| formula | symmetry | system | functional | remark | ⁹¹Zr isotropic hyperfine coupling constant [MHz] |
|---|---|---|---|---|---|
| monoclinic ZrO2 | P21/c, no. 14 | Hg-on-Zr substitution (HgZr), charge -1, spin 1/2, about C1 symmetry, nucleus: Zr with 7 O at 2.01 to 2.33 Å, 4.67 Å from the atom with the most spin | PBEsol on HSE06 geometries | this charge is never the stable one; the isotropic part is numerically unsure by about 3 MHz; the isotropic part lacks core polarization | -14.4 |